formula & symmetry & system & method & remark & magnetic moment per atom [μ_B/atom] \\
\hline
tetragonal V$_2$CrCo & P4/mmm, No. 123 & - & r²SCAN & doubtful & 0.27 \\
cubic MoMn$_2$Ga & Fm$\bar{3}$m, No. 225 & (110) slab, 8.2 Å film & PBEsol & - & 0.58 \\
monoclinic SrCuMnSe$_3$ & P2$_1$/m, No. 11 & - & HISS & - & 0.67 \\
orthorhombic Sr$_2$FeO$_3$ & Immm, No. 71 & (010) slab, 7.6 Å film & MVS & - & 0.67 \\
Eu2PI & R-3m & - & HSE06 & - & 3.50 \\
hexagonal Co$_4$PdNi & P$\bar{6}$m2, No. 187 & (11$\bar{2}$0) slab, 7.6 Å film & WC & - & 1.34 \\
hexagonal Mn$_4$AlC$_2$As & P$\bar{6}$m2, No. 187 & (11$\bar{2}$0) slab, 4.4 Å film & r²SCAN & doubtful: the cells may be in different spin or electronic states, so their differences needn't come from the stated change & 1.28 \\
monoclinic Ru$_2$IrCo$_4$ & Cm, No. 8 & - & PBEsol & - & 0.81 \\